Computed values

| crystal | system | method | remark | quadrupole coupling C_Q of ⁶⁷Zn [MHz] |
|---|---|---|---|---|
| amorphous indium-zinc oxide (2:1 In:Zn) | Zn atom (bonded to 4 O at 1.98 to 2.05 Å), defect-free, melt-quenched sample 2 | LAK on r2SCAN geometries | such values missed their lab check; a learned potential made the glass | -15.3 |